DFT results

1. splitting of Al(CH$_3$)$_3$F* into Al(CH$_3$)$_2$F* and CH$_3$* on the Al$_3$Ti(110) surface with aluminum as the outermost layer: r²SCAN+rVV10//rev-vdW-DF2 (remark: the same calculation in rev-vdW-DF2 missed its lab check) activation energy (E$_a$) relative to the adsorbed reactant state 0.26 eV
2. SiI$_3$OC(CH$_3$)(CHC(CH$_3$)(O))(ads) → SiI$_2$OC(CH$_3$)(CHC(CH$_3$)(O))(ads) + I(ads) on CoSi(100) (Co/Si-terminated): r²SCAN+rVV10//rev-vdW-DF2 (remark: the same calculation in rev-vdW-DF2 missed its lab check; a lower, chelated state may have been missed; the slab's lower magnetic state isn't used) activation energy (E$_a$) relative to the adsorbed reactant state 0.33 eV
3. dissociation of adsorbed SiF$_4$ into adsorbed SiF$_3$ and F on Si-precovered Ir(211) (16.4 Si atoms per nm²), 1.09 nm² cell: rev-vdW-DF2 (remark: this method missed its lab check on clean surfaces' barriers; the surface itself rearranges; the layer rearranges into a lower form than its reference; the layer is metastable) activation energy (E$_a$) relative to the adsorbed reactant state 0.99 eV, reverse E$_a$ relative to isolated adsorbed products 1.70 eV
4. bond scission in CH$_2$NCH* to give CH$_2$* and HCN* on NiSi(010) with a mixed Ni–Si termination (axis convention b < a < c): optB88-vdW//rev-vdW-DF2 (remark: the same calculation in rev-vdW-DF2 missed its lab check) activation energy (E$_a$) relative to the adsorbed reactant state 1.20 eV